Computed values

Within DFT-LDA, Na2Pb2Cl3I3 (space group P-4m2) (at 1 GPa) is found to have an electron band mass of 0.34 m_e. Within PBE+D3(BJ), zincblende aluminium arsenide (+2.4% [001] uniaxial strain, lateral dimensions fixed) is found to have an electron band mass of 0.45 m_e. When unstrained AlAs (zincblende, F-43m) is measured, the electron mass is 0.35 m_e (X minimum).